Calculated properties

With a learned potential, on a structure that the potential relaxed and DFT didn't, we obtain for Ho5Mg3S7 (space group P4/nmm) a MLIP-relaxed volume (no DFT relaxation) of 19.80 Å^3/atom, a MLFF formation energy E_form of the MLFF-optimised structure without DFT re-optimisation of -1.911 eV atom⁻¹ and a MLIP energy above competing phases (MLIP-relaxed structure, no DFT relaxation) of 61 meV per atom.

Calculations on SrLa5In2 (space group P4/mmm) with a learned potential, on a structure that the potential relaxed and DFT didn't yield a MLIP-relaxed volume (no DFT relaxation) of 32.96 Å^3/atom, a MLFF formation energy E_form of the MLFF-optimised structure without DFT re-optimisation of -0.275 eV atom⁻¹ and a MLIP energy above competing phases (MLIP-relaxed structure, no DFT relaxation) of 58 meV per atom.

With a learned potential, on a structure that the potential relaxed and DFT didn't, we obtain for Sc2Ti3Al2C3 (space group R-3m) a MLIP-relaxed volume (no DFT relaxation) of 14.26 Å^3/atom, a MLFF formation energy E_form of the MLFF-optimised structure without DFT re-optimisation of -0.657 eV atom⁻¹ and a MLIP energy above competing phases (MLIP-relaxed structure, no DFT relaxation) of 102 meV per atom.

With a learned potential, on a structure that the potential relaxed and DFT didn't, we obtain for LiSr3NbN4 (space group Pnna) a MLIP-relaxed volume (no DFT relaxation) of 16.43 Å^3/atom, a MLFF formation energy E_form of the MLFF-optimised structure without DFT re-optimisation of -1.007 eV atom⁻¹ and a MLIP energy above competing phases (MLIP-relaxed structure, no DFT relaxation) of 16 meV per atom.

Calculations on La4InH (space group Cmmm) with a learned potential, on a structure that the potential relaxed and DFT didn't yield a MLIP-relaxed volume (no DFT relaxation) of 27.68 Å^3/atom, a MLFF formation energy E_form of the MLFF-optimised structure without DFT re-optimisation of -0.344 eV atom⁻¹ and a MLIP energy above competing phases (MLIP-relaxed structure, no DFT relaxation) of 56 meV per atom.

With a learned potential, on a structure that the potential relaxed and DFT didn't, we obtain for ScNiP8 (space group P-31c) a MLIP-relaxed volume (no DFT relaxation) of 16.13 Å^3/atom, a MLFF formation energy E_form of the MLFF-optimised structure without DFT re-optimisation of -0.447 eV atom⁻¹ and a MLIP energy above competing phases (MLIP-relaxed structure, no DFT relaxation) of 11 meV per atom.

With a learned potential, on a structure that the potential relaxed and DFT didn't, we obtain for Na4Li14Cu22Sb5 (space group P-3m1) a MLIP-relaxed volume (no DFT relaxation) of 15.90 Å^3/atom, a MLFF formation energy E_form of the MLFF-optimised structure without DFT re-optimisation of -0.271 eV atom⁻¹ and a MLIP energy above competing phases (MLIP-relaxed structure, no DFT relaxation) of 53 meV per atom.

With a learned potential, on a structure that the potential relaxed and DFT didn't, we obtain for LiMo2RhPd2 (space group P-6m2) a MLIP-relaxed volume (no DFT relaxation) of 14.31 Å^3/atom, a MLFF formation energy E_form of the MLFF-optimised structure without DFT re-optimisation of -0.102 eV atom⁻¹ and a MLIP energy above competing phases (MLIP-relaxed structure, no DFT relaxation) of 135 meV per atom.